DFT results

When Co2Cu3NiAl6 (Pm) is calculated with GGA-PBEsol, the formation energy is -0.44 eV/atom.